Simulation summary

When the CoTi$_{2}$S$_{4}$(001) surface in C2/m (10.2 Å film) is calculated with SevenNet-l3i5 (machine-learned potential), the surface energy γ is 1.31 J/m².
We ran PET-MAD-S 1.6 (machine-learned potential) on the (100) surface of Ba2SnBi2 in Cmc21 (7.0 Å film) and found that its surface energy γ is 0.56 J/m².
When the Ta$_{2}$VO$_{6}$(100) surface in P4$_{2}$/mnm (9.5 Å film) is calculated with r2SCAN (remark: not the ground state), the surface energy γ is 1.41 J/m².
We ran PBEsol on the (100) surface of AuAl in Pnma (12.4 Å film) and found that its surface energy γ is 1.32 J/m².
When the Ca$_{2}$Ti$_{2}$SnO$_{8}$(110) surface in C2/m (5.3 Å film) is calculated with rigid-ion Morse (force field), the surface energy γ is 1.08 J/m².
When the FeCo$_{3}$Ni$_{8}$(10$\bar{1}$0) surface in P$\bar{3}$1m (3.7 Å film) is calculated with GAM (remark: doubtful: it includes the strain energy of another functional's geometry), the surface energy γ is 2.48 J/m².
We ran SevenNet-l3i5 (machine-learned potential) on the (110) surface of TiRu3Al2 in P4/mmm (8.5 Å film) and found that its surface energy γ is 2.24 J/m².
We ran PET-OMAD-S (machine-learned potential) on the HfTa$_{2}$MoC$_{4}$(010) surface in C2/m (6.3 Å film) and found that its surface energy γ is 3.21 J/m².
We ran optB88-vdW on the IrCu$_{3}$(10$\bar{1}$0) surface in P6$_{3}$/mmc (13.4 Å film) (remark: doubtful: it includes the strain energy of another functional's geometry) and found that its surface energy γ is 2.09 J/m².
We ran PBEsol on the Zr$_{3}$Al$_{2}$O(001) surface in P4$_{1}$32 (7.3 Å film) and found that its surface energy γ is 2.01 J/m².
We ran SevenNet-l3i5 (machine-learned potential) on the LaRh$_{2}$P$_{2}$(100) surface in P4/nmm (8.3 Å film) and found that its surface energy γ is 0.95 J/m².
When the Fr$_{2}$AsOF$_{5}$(100) surface in I4mm (9.5 Å film) is calculated with PET-MAD-S 1.6 (machine-learned potential), the surface energy γ is 0.18 J/m².
When the (11-20) surface of SrBeAsH in P3m1 (4.0 Å film) is calculated with LDA (remark: doubtful: it includes the strain energy of another functional's geometry), the surface energy γ is 0.98 J/m².
We ran r2SCAN on the (110) surface of NbV5W4 in P4/mmm (6.5 Å film) and found that its surface energy γ is 3.02 J/m².
When the YScPt$_{2}$(110) surface in Fm$\bar{3}$m (7.1 Å film) is calculated with PBEsol, the surface energy γ is 1.20 J/m².
When the (110) surface of Zr2Ti2CrN5 in I4mm (6.6 Å film) is calculated with PBEsol (remark: not the ground state), the surface energy γ is 1.30 J/m².
When the (110) surface of ScZrRuCo in F-43m (4.5 Å film) is calculated with PET-OMat-S (machine-learned potential), the surface energy γ is 1.64 J/m².
When the (11-20) surface of La2Zr3Zn2 in R3m (7.6 Å film) is calculated with HSE06 (remark: doubtful: it includes the strain energy of another functional's geometry), the surface energy γ is 1.23 J/m².
We ran PET-OMat-S (machine-learned potential) on the (100) surface of MgZn2S2Se in Imm2 (3.9 Å film) and found that its surface energy γ is 0.31 J/m².
When the Nb$_{3}$MoRu(110) surface in Cmcm (8.7 Å film) is calculated with r2SCAN+SOC (remark: doubtful: it includes the strain energy of another functional's geometry), the surface energy γ is 2.84 J/m².
We ran MACE-MPA-0 (machine-learned potential) on the Sr$_{2}$ScZrO$_{6}$(010) surface in P2$_{1}$/c (8.7 Å film) and found that its surface energy γ is 0.75 J/m².
We ran HISS on the Be$_{2}$Zr(11$\bar{2}$0) surface in P6/mmm (9.5 Å film) (remark: doubtful: it includes the strain energy of another functional's geometry) and found that its surface energy γ is 2.70 J/m².
We ran optPBE-vdW on the Na$_{6}$AsBi(11$\bar{2}$0) surface in P$\bar{6}$m2 (10.5 Å film) (remark: doubtful: it includes the strain energy of another functional's geometry) and found that its surface energy γ is 0.39 J/m².
When the AgBS$_{2}$(001) surface in C2/c (11.6 Å film) is calculated with HSE06, the surface energy γ is 0.25 J/m².